| Crystal | Space group | System | Theory | Work function [eV] | lab value |
|---|---|---|---|---|---|
| hcp ruthenium (101̄0) | - | 18.6 Å film | DFT (r2SCAN) | 4.76 | work function 4.6 eV (single crystal, (10-10) face, recommended from several methods) |
| orthorhombic Ag₃Sn (100) | Pmmn | 9.6 Å film | DFT (PBE) | 4.39 | - |
| tetragonal V₂CB (110) | P4/mmm | 8.4 Å film | DFT-LDA | 4.90 | - |
| monoclinic WMo₂C₃ (010) | Cm | 8.7 Å film | rev-vdW-DF2 | 4.47 | - |